bare non-crystalline Al2O3, C atom (in C4H12NSi; bonded to 3 H and Si; one of 2 alike) of reacted SiMe3(NMe2) (split into C4H12NSi (on Al and O) and CH3 (on Al)), coverage 0.90 per nm²; HSE06 ΔSCF on r²SCAN+rVV10 geometries (remark: not checked against measurements; one small patch, and a learned potential made the glass; other products may be lower); C 1s binding energy shift vs. C bound to 3 H and Si in gas-phase DMATMS: 0.59 eV